When Si-substituted GaP (F-43m, 1.56% Si occupancy on the Ga site, 3.9×10²⁰ cm⁻³) (periodic array of neutral dopants, at the undoped r2SCAN lattice, no spin-orbit coupling) is calculated with TASK on r2SCAN geometries (remark: the same calculation in HSE06 missed its lab check), the computed host band gap change from the same number of free electrons alone (jellium countercharge, no dopant atoms) is -0.013 eV. When the (112) symmetric tilt grain boundary about the [1-10] axis in θ-CuAl2, with Ta replacing Cu (1.21 solute atoms per nm²) is calculated with r²SCAN (remark: not checked against measurements; may include another fault beside the boundary; a lower structure may exist), the minimum E_seg with respect to an equivalent bulk CuAl2 site (negative if bound) is -1.58 eV. We ran r²SCAN on the Sn–vacancy complex (Sn_In–Va_P) in zinc blende InP (charge 0, atom: P with 3 In at 2.56 to 2.57 Å and 1 Sn at 2.64 Å, 2.6 Å from the defect) (remark: the vacancy's electrons may be shared out unevenly) and found that its ground-state partial charge on phosphorus from Bader analysis is -0.84 e and its change in P Bader charge relative to the perfect crystal is -0.02 e. We ran HSE06 on r2SCAN geometries on an O atom (bonded to 1 Ga and 3 Zn at 1.87 to 2.06 Å) in amorphous oxide with a metal composition of In:Ga:Zn = 1:3:6 (defect-free, quenched sample 7) (remark: such values missed their lab check; a learned potential made the glass) and found that its oxygen-17 quadrupolar coupling C_Q is -2.37 MHz.